- Si (Fd-3m), recoiling Si atom, bonded to 4 Si, 144-atom cell at 0 K, kicked about 3° off [-1-1-1], 69° from pointing at a bonded neighbour, on a line that passes 2.0 Å from the Si atom 4.0 Å ahead, one trajectory after a recoil of 10.9 eV: r²SCAN molecular dynamics (remark: from the last frame, without relaxing) final N_vac(Si) 1, number of surviving interstitials, off-site atoms and antisites 1, N_repl (same-species replacements) 0.00, final PKA distance d_final from its starting site 4.9 angstrom